Simulation summary

GaAlCu₄Au₂Mg₈ (P2/m) by LDA → average DOS within approximately ±0.4 eV of the Fermi level 0.290 states/eV per atom
YPo (Fm-3m), neutral Y vacancy, 32-atom cell, Y-rich by GGA-PBEsol → E_f -0.2 eV
YPt2Cu (I4/mmm), Ta substituting for Y, 1 in 8 by r2SCAN+SOC (remark: doubtful) → energy of substitution 0.6 eV
TaNiO₄ (I4₁md), (100) facet, 9.8 Å film by r2SCAN+rVV10 → net spin moment 0.2 μ_B/atom
Ni₂ScSb (Fm3̄m), (110) facet, 6.5 Å film by r²SCAN (remark: doubtful) → average DOS within approximately ±0.2 eV of the Fermi level 0.658 states/eV per atom
Ti2Se (C2/m), (110) surface, 9.8 Å film by rev-vdW-DF2 (remark: doubtful: it includes the strain energy of another functional's geometry) → surface energy 1.5 J m⁻²
TiHf₂Te₆, neutral vacancy on the Hf sublattice (V_Hf) in a sheet, 27-atom cell, from the pure elements by SOGGA (remark: doubtful: it includes the strain energy of another functional's geometry) → E_f 4.6 eV
Rh₂Ti₂La (I4/mmm) by WC → average DOS within approximately ±0.2 eV of the Fermi level 0.951 states/eV per atom
Bi₂RbBr₇ (P1̄), (110) facet, 12.7 Å film by vdW-DF3-opt1 → conduction band minimum below the vacuum level 3.6 eV
PtTiZr₄ (Amm2) by PET-OMat-S (machine-learned potential) → polycrystalline shear wave velocity 1.644 km s⁻¹, θD from the mean sound velocity 202.6 K
Ga₅NbSe₉ (P1), far pair by WC → total spin moment per cell 4 μ_B, max. atomic spin moment ms 1.157 μ_B
AlCuPt₂ (P4/mmm), Cd substitutional on Al (Cd_Al), 1 in 8 by r²SCAN → cell length a 3.983 angstrom, c-axis length 3.515 angstrom, average distance from the impurity site to the 12 nearest atoms 2.766 angstrom, ΔV_atom/V_atom 1.389 %
Ni₂Fe₇ (P3̄m1) by r2SCAN-L → average DOS within approximately ±0.2 eV of the Fermi level 0.952 states/eV per atom, spin polarization P close to the Fermi level -67.40 %, max. atomic spin moment ms 2.788 μ_B
Sn4GeSSe9 (Cm), sheet, 2 layers by r2SCAN+D3(BJ) (remark: doubtful) → conduction band minimum below the vacuum level 5.4 eV
CrCo3 (I4/mmm), (100) surface, 3.5 Å film by HSE03 → net spin moment 2.5 μ_B/atom
In5GaSe4S2 (P3m1), P substituting for S (site 2 of 2), 1 in 6 by BEEF-vdW (remark: doubtful: it includes the strain energy of another functional's geometry) → energy of substitution 1.8 eV